Computed values

compound  symmetry  case  functional  remark  result
4H-silicon carbide  -  pair made of N at the C position and a C vacancy, hexagonal and quasi-cubic C sites, net spin 0 μB at charge +3 and 1 μB at charge +2, metastable configuration at charge +2  HISS  the pair isn't bound at some charges; such barriers missed their lab check, and real ones can be far lower  ΔE_b for e⁻ capture (Marcus), initial charge state +3 0.88 eV; hole capture barrier E_b (classical, CCD, initial charge state q = +2) 0.29 eV; nonradiative hole capture barrier in the Marcus approximation, charge state +2 before capture 0.29 eV
anatase titanium dioxide  #141  Y at the Ti position, total magnetic moment 1 μB for q = 0 and 0 μB for q = -1  DD-r2SCAN  the same atoms are lower as another defect; from an extrapolated curve; such barriers missed their lab check, and real ones can be far lower  ΔE_b for e⁻ capture (Marcus), initial charge state 0 0.29 eV
silicon  -  pair made of As at a substitutional site and the Si self-interstitial, μ_tot(q = +2) = 1 μB, μ_tot(q = +1) = 0 μB, q = +1 in a metastable atomic configuration  HSE06  one charge is never the lowest (negative U); it has rearranged away from the named sites; the pair isn't bound at some charges; such barriers missed their lab check, and real ones can be far lower  ΔE_b for e⁻ capture (Marcus), initial charge state +2 0.26 eV; nonradiative hole capture barrier in the Marcus approximation, charge state +1 before capture 0.02 eV
alpha-alumina  #167  pair made of Hf at the Al position and interstitial H, total magnetic moment 0 μB for q = 0 and 1 μB for q = -1  HISS  such barriers missed their lab check, and real ones can be far lower  ΔE_b for e⁻ capture (Marcus), initial charge state 0 0.00 eV
monoclinic HfO2  P21/c  Si on Hf's site next to Si on Hf's site, net spin 0 μB at charge 0 and 1 μB at charge -1  r2SCAN  one charge is never the lowest (negative U); one vibration describes it poorly; the host also self-traps holes; from an extrapolated curve; such barriers missed their lab check, and real ones can be far lower  nonradiative hole capture barrier in the Marcus approximation, charge state -1 before capture 0.36 eV
gallium arsenide  -  interstitial Ta, total magnetic moment 3 μB for q = +2 and 2 μB for q = +1  r2SCAN  such barriers missed their lab check, and real ones can be far lower  ΔE_b for e⁻ capture (Marcus), initial charge state +2 0.03 eV; hole capture barrier E_b (classical, CCD, initial charge state q = +1) 0.39 eV; nonradiative hole capture barrier in the Marcus approximation, charge state +1 before capture 0.33 eV